Calculated properties

At the DFT (r2SCAN) level, a Ga atom (bonded to 5 O; 2.32 Å from the defect) at an O vacancy with two H 3.5 and 4.1 Å away (charge 0; as two H on metals; the missing O was bonded to 1 In and 2 Ga; the metals nearest to the vacant site are Ga at 2.0 Å, In at 2.0 Å, Ga at 2.3 Å, In at 3.0 Å and In at 3.5 Å) in amorphous In-Ga oxide (In:Ga = 1:2) (remark: not checked against measurements; a learned potential made the glass; with the core hole its sign may differ) shows an initial-state gallium 1s core-electron binding energy minus its mean value in the film without defects of -0.11 eV and an initial-state chemical shift of the Ga 1s XPS binding energy from the same atom's defect-free value of -0.21 eV.
At the DFT (r2SCAN) level, a Ga atom (with a share of the trapped electrons; neighbours O at 1.88, 1.92 and 2.06 Å; nearest metal Zn at 2.41 Å; 2.23 Å from the defect) at an O vacancy (charge 0; the missing O was bonded to 2 Ga and 2 Zn; nearest metals Zn at 2.1 Å, Ga at 2.2 Å, Ga at 2.2 Å, Zn at 2.3 Å and Ga at 3.5 Å) in amorphous Ga-Zn mixed oxide with a molar Ga-to-Zn ratio of 2:1 (remark: not checked against measurements; a learned potential made the glass; with the core hole its sign may differ) shows an initial-state gallium 1s core-electron binding energy minus its mean value in the film without defects of -0.29 eV and an initial-state chemical shift of the Ga 1s XPS binding energy from the same atom's defect-free value of -0.41 eV.